Computed values

Crystal; Case; Method; Remark; Film-center-to-bulk ratio of out-of-plane polarization [%]
a shorted capacitor of polar (Pca21) Hf0.5Zr0.5O2 (001) between Ni(111) electrodes; 8 cation planes thick, ordered alloy, fcc Ni strained to fit the film, abrupt single-domain model, polarization counted from cubic fluorite; r2SCAN+rVV10; not checked against measurements; 111
ferroelectric o-phase (Pca21) ZrO₂ (001) layer between two grounded W (110) contacts; 8 cation planes thick, bcc W strained to fit the film, abrupt single-domain model, polarization counted from cubic fluorite, with 1/2 H added for each outermost cation at its top interface, polarized away from the top interface; r2SCAN+rVV10; not checked against measurements; 106
a shorted capacitor of tetragonal (P4mm) BaTiO3 (001) between Cr(001) electrodes; 16 cation planes thick, ending in TiO2 below and BaO above, bcc Cr strained to fit the film, abrupt single-domain model, polarized away from the top interface; r2SCAN+rVV10; "not checked against measurements; carriers spilled into the film in r2SCAN+rVV10, so barriers and fields reflect a pinned band edge, not the interface"; 107